{"formula": "Σ25 (430)[001] symmetric tilt grain boundary in fluorite NiSi2", "xc": "r2SCAN", "nearest-neighbor Ni-Ni distance (shortest) [angstrom]": 2.84, "minimum Ni–Si separation [angstrom]": 2.20, "nearest-neighbor Si-Si distance (shortest) [angstrom]": 2.27}
{"formula": "(310) twin boundary of NiSi with the MnP structure", "xc": "r2SCAN", "nearest-neighbor Ni-Ni distance (shortest) [angstrom]": 2.36, "minimum Ni–Si separation [angstrom]": 2.17, "nearest-neighbor Si-Si distance (shortest) [angstrom]": 2.50}